Relaxed structures from a DFT study of Fe on In's site at the P core of the 90° Shockley partial in InP (F-43m)

They can include metastable forms and reference structures, such as a clean host or a free molecule. Learned potentials proposed many of the starting structures, and made any amorphous part.

The defect in the dipole's cell (FeIn287P288, charge -1, net moment 4 μB), relaxed in r2SCAN:
576
Lattice="20.4103 -20.5032 0.021 22.9027 20.5032 -0.0398 0 0 16.707" pbc="T T T"
P 11.417 -10.667 0.022
P 21.149 -7.261 0.001
In 8.951 -6.364 0.016
P 30.777 -3.881 -0.002
P 37.685 -3.932 -0.007
P 8.851 -3.81 0.015
P 23.704 -3.84 -0.006
In 3.961 -2.977 0.006
In 18.935 -2.985 -0.003
P 19.367 -0.451 -0.009
In 1.104 0.427 0.002
In 8.183 0.41 0.035
P 36.875 2.935 -0.008
P 22.073 2.989 -0.011
In 17.376 3.904 -0.005
In 24.49 3.863 -0.014
P 17.438 6.446 0.003
P 24.599 6.419 -0.007
P 31.883 6.357 0.037
In 19.828 7.283 -0.005
In 27.02 7.263 -0.001
In 34.306 7.251 -0.008
P 19.837 9.834 0.002
P 27.052 9.826 -0.006
In 15.024 10.63 0.028
In 22.231 10.693 -0.011
In 29.471 10.685 0.007
P 29.439 13.248 -0.015
P 22.177 13.251 -0.017
In 17.361 14.021 -0.016
In 24.582 14.104 -0.022
In 19.629 17.49 -0.034
P 3.53 -0.44 0.066
In 31.865 3.775 0.109
P 14.974 13.177 0.064
In 14.546 0.598 0.195
In 33.174 -3.104 0.275
P 33.928 -0.626 0.897
In 12.056 0.599 1.46
P 36.001 -0.633 1.739
P 12.755 -3.716 1.929
In 12.675 -6.294 2.03
P 30.051 -0.506 2.001
In 25.395 0.44 1.987
In 40.842 0.447 2.037
P 11.422 3.04 2.013
In 6.755 3.899 2.032
In 13.782 3.951 2.043
In 9.064 7.287 2.028
In 23.219 17.51 2.048
P 22.836 20.057 2.046
P 17.621 -17.507 2.088
In 20.033 -16.647 2.094
P 19.912 -14.093 2.093
P 27.081 -14.059 2.067
In 15.03 -13.265 2.097
In 22.321 -13.239 2.091
P 15.037 -10.685 2.093
P 22.287 -10.683 2.089
P 29.446 -10.677 2.076
In 31.858 -9.896 2.085
In 10.215 -9.761 2.115
In 17.466 -9.822 2.095
In 24.69 -9.82 2.087
P 31.832 -7.36 2.084
P 17.523 -7.255 2.099
P 24.726 -7.266 2.087
P 10.232 -7.175 2.103
In 19.954 -6.405 2.091
In 27.132 -6.429 2.076
P 27.229 -3.868 2.075
P 5.221 -3.815 2.106
P 20.105 -3.843 2.096
In 29.629 -3.054 2.081
In 36.505 -3.149 2.097
In 22.533 -2.971 2.077
In 7.645 -2.912 2.141
In 15.284 -2.923 2.059
P 15.907 -0.436 2.118
P 22.952 -0.429 2.057
In 4.781 0.432 2.131
In 18.282 0.427 2.108
P 4.39 2.978 2.071
P 18.506 2.984 2.083
P 25.711 2.99 2.061
In 35.54 3.719 2.078
In 28.168 3.815 2.068
In 20.899 3.854 2.083
P 35.507 6.318 2.068
P 21.003 6.412 2.085
P 28.244 6.386 2.08
P 13.832 6.485 2.076
In 30.677 7.238 2.13
In 16.238 7.267 2.091
In 23.403 7.279 2.084
P 16.236 9.812 2.111
P 23.434 9.839 2.081
P 30.706 9.821 2.095
In 18.625 10.663 2.09
In 25.844 10.697 2.081
P 18.569 13.216 2.084
P 25.808 13.259 2.071
In 20.956 14.084 2.071
In 28.225 14.128 2.076
P 20.832 16.641 2.055
In 34.213 -6.55 2.214
P 33.032 2.88 2.248
P 7.235 -0.375 2.254
P 34.16 -4.008 2.403
In 32.352 0.407 2.647
P 12.318 -0.415 3.853
In 28.835 0.419 4.035
In 37.077 0.423 3.987
In 11.646 -2.88 4.088
P 26.449 -0.442 4.129
P 39.559 -0.438 4.055
P 14.918 2.982 4.12
P 36.846 2.969 4.147
P 7.874 3.106 4.143
In 39.285 3.838 4.129
In 10.264 3.944 4.112
P 10.253 6.484 4.12
P 24.434 16.648 4.14
In 19.63 17.524 4.131
P 21.226 -17.518 4.18
In 23.628 -16.658 4.184
P 16.275 -14.104 4.18
P 23.506 -14.105 4.18
In 18.697 -13.246 4.179
In 25.903 -13.248 4.173
P 11.422 -10.678 4.195
P 18.678 -10.686 4.178
P 25.855 -10.697 4.176
In 28.255 -9.87 4.171
In 13.836 -9.765 4.172
In 21.095 -9.83 4.178
P 21.145 -7.272 4.176
P 28.247 -7.329 4.177
P 13.865 -7.18 4.152
In 30.662 -6.598 4.19
In 16.318 -6.363 4.184
In 23.554 -6.405 4.174
In 9.03 -6.234 4.194
P 30.638 -4.072 4.165
P 37.698 -3.905 4.201
P 16.436 -3.799 4.19
P 23.692 -3.848 4.167
P 9.066 -3.628 4.199
In 3.935 -2.989 4.184
In 18.907 -2.965 4.179
In 26.1 -2.992 4.162
P 3.535 -0.447 4.175
P 19.367 -0.433 4.235
In 1.131 0.434 4.15
In 14.714 0.409 4.193
In 21.799 0.434 4.177
P 29.359 2.943 4.182
P 22.089 2.987 4.165
In 17.308 3.835 4.162
In 24.508 3.854 4.154
P 17.402 6.393 4.18
P 24.616 6.418 4.164
P 31.88 6.35 4.242
In 34.309 7.237 4.163
In 12.65 7.295 4.17
In 19.797 7.251 4.172
In 27.036 7.277 4.165
P 12.634 9.832 4.178
P 19.821 9.808 4.175
P 27.079 9.848 4.164
In 15.043 10.615 4.211
In 22.215 10.677 4.169
In 29.501 10.733 4.174
P 22.165 13.235 4.16
P 29.508 13.315 4.158
In 17.383 14.04 4.186
In 24.568 14.092 4.156
In 31.85 3.768 4.331
P 15.017 13.154 4.261
In 8.358 0.589 4.383
In 32.925 -3.135 4.485
P 32.253 -0.64 5.126
In 10.845 0.592 5.654
P 30.176 -0.64 5.948
P 36.12 -0.504 6.135
In 40.814 0.432 6.146
In 25.368 0.454 6.249
P 11.429 3.041 6.177
In 20.89 3.84 6.248
In 28.133 3.849 6.246
In 13.817 3.869 6.226
P 13.825 6.426 6.248
In 9.066 7.284 6.223
P 25.798 13.242 6.242
In 20.961 14.092 6.248
In 28.213 14.106 6.24
P 20.83 16.652 6.223
In 23.217 17.522 6.226
P 22.846 20.073 6.193
P 17.598 -17.517 6.261
In 20.017 -16.66 6.267
P 19.902 -14.103 6.27
P 27.081 -14.064 6.276
In 15.072 -13.221 6.268
In 22.313 -13.249 6.27
P 15.054 -10.654 6.257
P 22.279 -10.691 6.269
P 29.447 -10.676 6.265
In 31.852 -9.868 6.296
In 10.217 -9.765 6.281
In 17.483 -9.812 6.265
In 24.682 -9.829 6.264
P 17.537 -7.252 6.259
P 24.713 -7.275 6.267
P 31.832 -7.331 6.316
P 10.232 -7.178 6.278
In 27.121 -6.455 6.278
In 19.965 -6.404 6.267
In 12.674 -6.297 6.264
P 27.194 -3.899 6.263
P 5.2 -3.844 6.263
P 20.112 -3.848 6.257
P 12.743 -3.713 6.27
In 29.592 -3.14 6.251
In 36.498 -3.055 6.274
In 22.539 -2.98 6.261
In 7.612 -2.919 6.265
In 15.252 -2.908 6.3
P 6.99 -0.432 6.317
P 22.959 -0.44 6.263
In 4.621 0.426 6.297
In 18.123 0.433 6.307
P 4.381 2.983 6.258
P 18.483 2.979 6.255
P 25.693 3.002 6.254
In 35.635 3.842 6.278
In 6.756 3.891 6.258
P 20.997 6.402 6.257
P 28.234 6.411 6.263
P 35.556 6.404 6.254
In 16.223 7.249 6.272
In 23.401 7.266 6.25
In 30.664 7.265 6.306
P 16.233 9.797 6.3
P 23.43 9.827 6.254
P 30.701 9.84 6.27
In 18.624 10.649 6.266
In 25.842 10.681 6.251
P 18.582 13.2 6.267
In 34.225 -6.537 6.369
P 15.66 -0.371 6.415
P 33.217 2.937 6.431
P 34.185 -3.989 6.485
In 33.838 0.456 6.826
P 10.572 -0.434 8.03
In 29.14 0.419 8.199
In 37.355 0.402 8.168
In 25.897 -13.196 8.35
P 13.897 -7.228 8.328
P 37.69 -3.931 8.35
P 16.487 -3.839 8.345
In 11.271 -2.9 8.261
P 19.367 -0.451 8.345
P 39.743 -0.454 8.279
P 26.65 -0.438 8.262
In 21.772 0.439 8.33
P 36.876 2.937 8.346
P 7.932 2.985 8.324
P 22.073 2.99 8.342
P 29.394 2.967 8.313
P 15 3.111 8.335
In 10.292 3.902 8.277
In 17.376 3.904 8.348
In 24.491 3.863 8.34
In 39.289 3.854 8.324
P 10.251 6.447 8.305
P 24.599 6.42 8.346
In 12.646 7.274 8.337
In 19.828 7.284 8.348
In 34.306 7.252 8.346
P 27.052 9.826 8.347
In 22.231 10.693 8.343
P 29.439 13.248 8.338
P 22.177 13.252 8.337
In 24.582 14.104 8.331
P 24.452 16.661 8.314
In 19.633 17.491 8.32
P 21.216 -17.52 8.357
In 23.615 -16.655 8.362
P 16.28 -14.09 8.361
P 23.511 -14.097 8.358
In 18.702 -13.235 8.362
P 11.417 -10.666 8.375
P 18.678 -10.674 8.359
P 25.875 -10.65 8.353
In 13.844 -9.797 8.352
In 21.096 -9.821 8.359
In 28.283 -9.811 8.358
P 21.152 -7.26 8.361
P 28.31 -7.261 8.366
In 30.726 -6.452 8.438
In 8.95 -6.364 8.369
In 16.339 -6.393 8.351
In 23.571 -6.402 8.368
P 30.774 -3.874 8.377
P 8.851 -3.81 8.368
P 23.705 -3.839 8.352
In 3.961 -2.977 8.359
In 18.935 -2.985 8.351
In 26.12 -2.972 8.355
P 3.53 -0.44 8.42
In 1.105 0.428 8.355
In 8.183 0.411 8.39
P 17.438 6.446 8.358
P 31.883 6.359 8.392
In 27.02 7.264 8.353
P 12.628 9.817 8.363
P 19.837 9.834 8.356
In 15.027 10.633 8.388
In 29.471 10.685 8.36
In 17.37 14.022 8.353
In 14.545 0.598 8.548
In 31.867 3.777 8.467
P 14.985 13.179 8.451
In 33.174 -3.103 8.648
P 33.93 -0.622 9.255
In 12.056 0.6 9.814
P 36.004 -0.633 10.092
P 12.755 -3.716 10.282
In 25.395 0.44 10.344
P 17.622 -17.506 10.442
In 20.034 -16.646 10.448
P 19.914 -14.092 10.447
P 27.085 -14.055 10.422
In 22.323 -13.237 10.446
P 15.037 -10.685 10.447
P 22.291 -10.681 10.443
P 29.448 -10.669 10.441
In 17.466 -9.822 10.449
In 19.952 -6.405 10.447
In 12.675 -6.294 10.383
P 27.243 -3.875 10.434
In 22.533 -2.972 10.435
In 15.284 -2.924 10.412
P 30.06 -0.523 10.361
P 22.951 -0.429 10.411
In 40.843 0.448 10.392
P 4.391 2.98 10.424
P 11.423 3.04 10.367
P 18.507 2.984 10.436
P 25.711 2.991 10.415
In 35.54 3.719 10.433
In 28.167 3.818 10.426
In 6.756 3.903 10.386
In 13.783 3.95 10.4
In 20.9 3.854 10.436
P 35.508 6.319 10.422
P 21.003 6.412 10.439
P 28.244 6.389 10.435
P 13.834 6.482 10.438
In 9.066 7.301 10.386
In 16.238 7.269 10.447
In 23.403 7.28 10.437
P 23.434 9.84 10.435
P 30.706 9.822 10.449
In 18.625 10.663 10.446
In 25.844 10.698 10.434
P 18.575 13.215 10.448
P 25.809 13.26 10.424
In 20.96 14.084 10.429
In 28.225 14.128 10.43
P 20.834 16.642 10.41
In 23.22 17.511 10.402
P 22.837 20.058 10.4
In 15.03 -13.265 10.451
In 10.215 -9.761 10.469
In 24.695 -9.816 10.45
In 31.842 -9.821 10.465
P 17.522 -7.255 10.453
P 24.754 -7.264 10.451
P 10.232 -7.174 10.456
In 27.177 -6.441 10.495
P 5.221 -3.815 10.459
P 20.104 -3.843 10.45
In 36.506 -3.15 10.454
In 29.658 -3.084 10.51
In 7.645 -2.912 10.494
P 15.908 -0.437 10.47
In 4.781 0.434 10.485
In 18.282 0.427 10.461
In 30.676 7.239 10.484
P 16.237 9.812 10.47
P 31.758 -7.291 10.59
In 34.158 -6.556 10.582
P 7.235 -0.374 10.607
P 33.034 2.879 10.603
P 34.168 -4.01 10.762
In 32.351 0.405 11.009
P 12.319 -0.416 12.207
In 37.075 0.422 12.341
In 11.646 -2.88 12.442
P 39.559 -0.438 12.409
In 28.838 0.412 12.386
P 21.229 -17.516 12.534
In 23.63 -16.653 12.537
P 16.276 -14.104 12.533
P 23.514 -14.1 12.533
In 18.698 -13.245 12.533
In 25.911 -13.234 12.527
P 11.421 -10.678 12.548
P 18.678 -10.685 12.531
P 25.873 -10.685 12.531
In 13.835 -9.765 12.526
In 21.095 -9.83 12.531
In 28.264 -9.802 12.528
P 21.148 -7.272 12.529
P 28.424 -7.278 12.536
P 13.863 -7.181 12.505
Fe 30.657 -6.579 12.536
In 16.316 -6.363 12.537
In 23.561 -6.41 12.527
In 9.03 -6.234 12.547
P 30.655 -4.248 12.512
P 23.693 -3.85 12.52
P 16.435 -3.799 12.544
In 3.936 -2.988 12.537
In 18.905 -2.965 12.532
In 26.106 -3 12.514
P 3.535 -0.446 12.528
P 26.45 -0.446 12.481
In 1.132 0.436 12.504
In 14.715 0.406 12.546
In 21.798 0.435 12.53
P 29.359 2.939 12.537
P 14.92 2.977 12.473
P 22.089 2.988 12.518
P 36.847 2.968 12.501
P 7.874 3.106 12.496
In 17.309 3.834 12.516
In 39.285 3.838 12.483
In 10.264 3.946 12.466
In 24.507 3.855 12.507
P 17.404 6.392 12.533
P 24.616 6.419 12.518
P 10.254 6.484 12.473
In 34.309 7.237 12.517
In 12.645 7.309 12.523
In 19.798 7.251 12.526
In 27.035 7.278 12.519
P 12.626 9.841 12.532
P 19.823 9.807 12.53
P 27.079 9.849 12.518
In 22.216 10.677 12.523
In 29.501 10.733 12.528
P 22.169 13.235 12.516
P 29.508 13.315 12.512
In 17.369 14.039 12.541
In 24.57 14.093 12.51
P 24.435 16.649 12.495
In 19.631 17.524 12.486
P 37.701 -3.906 12.555
P 9.066 -3.628 12.553
P 19.366 -0.433 12.588
P 31.879 6.35 12.596
In 15.031 10.623 12.564
P 15.005 13.159 12.615
In 8.359 0.59 12.736
In 31.849 3.767 12.684
In 32.879 -3.175 12.832
P 32.249 -0.661 13.475
In 10.845 0.591 14.007
P 30.171 -0.671 14.289
P 31.745 -7.271 14.506
In 29.612 -3.192 14.538
P 36.117 -0.506 14.488
In 40.813 0.431 14.499
P 11.429 3.039 14.529
P 22.846 20.073 14.546
P 17.598 -17.518 14.614
In 20.017 -16.66 14.62
P 19.903 -14.103 14.623
P 27.084 -14.063 14.628
In 15.071 -13.222 14.622
In 22.314 -13.248 14.622
P 15.053 -10.655 14.61
P 22.281 -10.691 14.622
P 29.451 -10.674 14.609
In 10.217 -9.765 14.635
In 17.482 -9.812 14.618
In 24.683 -9.826 14.61
In 31.836 -9.796 14.629
P 17.534 -7.253 14.611
P 24.731 -7.276 14.613
P 10.232 -7.178 14.632
In 27.155 -6.475 14.568
In 19.962 -6.404 14.615
In 12.673 -6.297 14.618
P 27.201 -3.912 14.61
P 5.2 -3.844 14.616
P 20.111 -3.848 14.609
P 12.743 -3.713 14.624
In 36.489 -3.06 14.622
In 22.538 -2.98 14.61
In 7.612 -2.919 14.618
P 22.959 -0.44 14.615
In 25.367 0.454 14.597
P 4.381 2.984 14.611
P 18.484 2.979 14.608
P 25.692 3.002 14.607
In 20.89 3.84 14.602
In 28.133 3.849 14.598
In 35.633 3.839 14.631
In 6.756 3.893 14.611
In 13.818 3.866 14.576
P 13.828 6.42 14.591
P 20.998 6.401 14.611
P 28.234 6.411 14.616
P 35.555 6.402 14.607
In 9.068 7.293 14.573
In 16.222 7.251 14.623
In 23.401 7.266 14.604
P 16.232 9.798 14.649
P 23.431 9.827 14.608
P 30.701 9.84 14.623
In 18.623 10.648 14.618
In 25.842 10.681 14.605
P 18.583 13.199 14.616
P 25.8 13.242 14.596
In 20.96 14.092 14.6
In 28.214 14.106 14.594
P 20.831 16.653 14.578
In 23.218 17.523 14.58
In 34.152 -6.549 14.701
In 15.251 -2.909 14.654
P 6.99 -0.432 14.67
In 4.622 0.427 14.651
In 18.123 0.433 14.661
In 30.664 7.265 14.659
P 34.181 -3.997 14.829
P 15.661 -0.372 14.77
P 33.216 2.932 14.782
In 33.831 0.447 15.168
P 10.572 -0.434 16.384
In 29.139 0.411 16.526
In 37.352 0.4 16.519
In 11.271 -2.9 16.614
P 39.74 -0.455 16.632
P 26.647 -0.438 16.612
In 10.292 3.899 16.629
P 21.216 -17.521 16.71
In 23.614 -16.656 16.715
P 16.279 -14.09 16.714
P 23.511 -14.098 16.711
In 18.702 -13.236 16.714
In 25.896 -13.197 16.7
P 18.677 -10.675 16.712
P 25.875 -10.651 16.703
In 13.844 -9.798 16.706
In 21.095 -9.821 16.709
In 28.283 -9.812 16.692
P 28.309 -7.262 16.701
P 13.896 -7.228 16.682
In 30.729 -6.461 16.674
In 16.339 -6.393 16.704
In 23.566 -6.403 16.699
P 16.487 -3.839 16.7
In 26.118 -2.972 16.685
In 21.772 0.439 16.682
P 7.931 2.983 16.677
P 29.394 2.961 16.661
P 15 3.111 16.688
In 39.289 3.853 16.677
P 10.25 6.443 16.654
In 12.646 7.269 16.672
P 12.629 9.809 16.675
P 24.452 16.661 16.668
